Simulation summary

| crystal | space group | system | theory | remark | result |
|---|---|---|---|---|---|
| WIr | I4_1/amd, #141 | - | HSE | - | calculated band gap E_g 0.00 eV |
| W3Rh | Pm-3m, #221 | - | DFT-LDA | - | N(E) within ~0.2 eV of E_F 0.997 states/eV per atom; average v_F 5.819 10⁵ m/s |
| tantalum monoboride (TaB) | Cmcm, #63 | +3% shear strain between [100] and [010] | DFT-LDA | - | N(E) within ~0.2 eV of E_F 0.214 states/eV per atom; average v_F 6.475 10⁵ m/s |
| MgZn3S2Te2 | C2 | +1.6% uniaxial strain along [100] | GGA-PBEsol | without LO-TO splitting | highest Γ-point phonon frequency 348 cm-1 |